the Co + Ta system (two neutral atoms in free space) (lowest state found, impact parameter b = 0, vs. E$_{cm}$) was studied in scalar-relativistic PBE0 (remark: not checked against measurements), where its turning-point distance for a collision energy of 300 eV equals 0.841 Å, its turning-point distance for a collision energy of 1000 eV equals 0.639 Å and its turning-point distance for a collision energy of 3000 eV equals 0.4647 Å.

the Cl + Ga system (two neutral atoms in free space) (lowest state found, impact parameter b = 0, vs. E$_{cm}$) was studied in scalar-relativistic LDA (remark: not checked against measurements), where its turning-point distance for a collision energy of 1000 eV equals 0.504 Å and its turning-point distance for a collision energy of 3000 eV equals 0.334 Å.

an isolated pair of neutral N and Fe atoms (lowest electronic state found, head-on collision, by centre-of-mass energy) was studied in scalar-relativistic PBE0 (remark: not checked against measurements), where its turning-point distance for a collision energy of 1 eV equals 1.240 Å, its turning-point distance for a collision energy of 3 eV equals 1.175 Å, its turning-point distance for a collision energy of 10 eV equals 1.050 Å, its turning-point distance for a collision energy of 30 eV equals 0.891 Å, its turning-point distance for a collision energy of 100 eV equals 0.701 Å and its turning-point distance for a collision energy of 300 eV equals 0.537 Å.

Within scalar-relativistic LDA, an isolated pair of neutral Cs and Au atoms (lowest electronic state found, head-on collision, by centre-of-mass energy) (remark: not checked against measurements) is found to have a turning-point distance for a collision energy of 1 eV of 2.048 Å, a turning-point distance for a collision energy of 3 eV of 1.957 Å, a turning-point distance for a collision energy of 10 eV of 1.775 Å, a turning-point distance for a collision energy of 30 eV of 1.551 Å, a turning-point distance for a collision energy of 100 eV of 1.278 Å and a turning-point distance for a collision energy of 300 eV of 1.034 Å.

the Sc + Sb system (two neutral atoms in free space) (lowest state found, impact parameter b = 0, vs. E$_{cm}$) was studied in scalar-relativistic Hartree-Fock (remark: not checked against measurements), where its turning-point distance for a collision energy of 1000 eV equals 0.609 Å and its turning-point distance for a collision energy of 3000 eV equals 0.4183 Å.

Within scalar-relativistic MP2, the C + N system (two neutral atoms in free space) (lowest state found, impact parameter b = 0, vs. E$_{cm}$) (remark: not checked against measurements) is found to have a turning-point distance for a collision energy of 1 eV of 0.879 Å, a turning-point distance for a collision energy of 3 eV of 0.857 Å, a turning-point distance for a collision energy of 10 eV of 0.800 Å, a turning-point distance for a collision energy of 30 eV of 0.701 Å, a turning-point distance for a collision energy of 100 eV of 0.542 Å and a turning-point distance for a collision energy of 300 eV of 0.3576 Å.

Within scalar-relativistic ωB97M-V, an isolated pair of neutral C and Mn atoms (lowest electronic state found, head-on collision, by centre-of-mass energy) (remark: not checked against measurements) is found to have a turning-point distance for a collision energy of 1 eV of 1.236 Å, a turning-point distance for a collision energy of 3 eV of 1.175 Å, a turning-point distance for a collision energy of 10 eV of 1.050 Å, a turning-point distance for a collision energy of 30 eV of 0.891 Å, a turning-point distance for a collision energy of 100 eV of 0.699 Å and a turning-point distance for a collision energy of 300 eV of 0.521 Å.

an isolated pair of neutral S and Cl atoms (lowest electronic state found, head-on collision, by centre-of-mass energy) was studied in scalar-relativistic MP2 (remark: not checked against measurements), where its turning-point distance for a collision energy of 1 eV equals 1.553 Å, its turning-point distance for a collision energy of 3 eV equals 1.490 Å, its turning-point distance for a collision energy of 10 eV equals 1.358 Å, its turning-point distance for a collision energy of 30 eV equals 1.179 Å, its turning-point distance for a collision energy of 100 eV equals 0.936 Å and its turning-point distance for a collision energy of 300 eV equals 0.667 Å.

Within scalar-relativistic Hartree-Fock, the Na + In system (two neutral atoms in free space) (lowest state found, impact parameter b = 0, vs. E$_{cm}$) (remark: not checked against measurements) is found to have a turning-point distance for a collision energy of 1000 eV of 0.509 Å and a turning-point distance for a collision energy of 3000 eV of 0.3385 Å.

the He + B system (two neutral atoms in free space) (lowest state found, impact parameter b = 0, vs. E$_{cm}$) was studied in scalar-relativistic LDA (remark: not checked against measurements), where its turning-point distance for a collision energy of 1 eV equals 1.372 Å, its turning-point distance for a collision energy of 3 eV equals 1.029 Å, its turning-point distance for a collision energy of 10 eV equals 0.752 Å, its turning-point distance for a collision energy of 30 eV equals 0.557 Å, its turning-point distance for a collision energy of 100 eV equals 0.3631 Å and its turning-point distance for a collision energy of 300 eV equals 0.2066 Å.

the Ca + Fe system (two neutral atoms in free space) (lowest state found, impact parameter b = 0, vs. E$_{cm}$) was studied in scalar-relativistic CCSD(T) (remark: not checked against measurements), where its turning-point distance for a collision energy of 1 eV equals 2.184 Å, its turning-point distance for a collision energy of 10 eV equals 1.394 Å, its turning-point distance for a collision energy of 30 eV equals 1.152 Å, its turning-point distance for a collision energy of 100 eV equals 0.897 Å, its turning-point distance for a collision energy of 300 eV equals 0.693 Å and its turning-point distance for a collision energy of 1000 eV equals 0.4989 Å.

Within scalar-relativistic MP2, an isolated pair of neutral Tl and Bi atoms (lowest electronic state found, head-on collision, by centre-of-mass energy) (remark: not checked against measurements) is found to have a turning-point distance for a collision energy of 300 eV of 1.087 Å.